Calculated properties

According to r2SCAN+rVV10, the reaction N-H* + In(NMe2)3 → N-In(NMe2)2* + HNMe2 (first ligand exchange) on β-Si3N4(0001) (NH2: 6.0/nm², NH: 6.0/nm²) (simulation cell of area 1.50 nm²) has a ZPE correction to the activation energy relative to the adsorbed state of -0.10 eV, a ΔZPE‡ relative to the separated reactants of -0.05 eV, a ZPE contribution to the adsorption energy of the intact reactant of 0.05 eV and a zero-point contribution to the reaction energy, with reactants and products each at infinite separation of 0.02 eV.
According to r2SCAN+rVV10, the etch step CH3F(g) → CH3 (on 1 As) + F (on 1 Ga) (CH3F breaking its C-F bond) on bare In0.5Ga0.5As(110) (1.46 nm² cell) (remark: the alloy is an ordered stand-in) has a zero-point energy correction to the barrier relative to the adsorbed reactant of -0.03 eV, a ZPE correction to E_TS (referenced to the separated reactants) of -0.01 eV, a change in zero-point energy upon adsorption, before reaction of 0.02 eV and a ZPE correction to the reaction energy (separated reactants → product) of -0.01 eV.